Compound & Symmetry & Method & Remark & Magnetization M [Bohr magnetons per atom] \\
\hline
Pt3 Ru4 & R$\bar{3}$m, #166 & r²SCAN & - & 0.00 \\
CoB & Pnma & r²SCAN & - & 0.00 \\
Ga1 Na1 Se2 & I4/mcm, #140 & r²SCAN+rVV10 & - & 0.00 \\
Al2 Cd3 Se6 & R3, #146 & r²SCAN & - & 0.00 \\
Cr1 Ni4 & I4/m, #87 & revTPSS & - & 0.00 \\
Ga1 O4 V1 & P2/c, #13 & r²SCAN & - & 0.00 \\
Ag2 S3 Te1 & Cc, #9 & r²SCAN & - & 0.00 \\
Al1 Ca2 Cr1 O5 & Ima2, #46 & r²SCAN+U & - & 0.00 \\
Co5 O8 & F$\bar{4}$3m, #216 & r²SCAN & - & 0.38 \\
monoclinic FePO$_4$ & - & r²SCAN+U & - & 0.00 \\
cubic Rb$_2$KInF$_6$ & - & r²SCAN & - & 0.00 \\
Ca2 Si1 Zn1 & P2$_1$/m, #11 & r²SCAN & - & 0.00 \\
rock-salt NaF & Fm-3m & r²SCAN & - & 0.00 \\
Ag1 Co1 O4 P1 & Pnma, #62 & r²SCAN+U+rVV10 & - & 0.00 \\
Ba1 F4 K2 & I4$_1$/amd, #141 & r²SCAN & - & 0.00 \\
Er1 Pd1 Sn1 & P$\bar{6}$2m, #189 & r²SCAN & 4f moments left out & 0.00 \\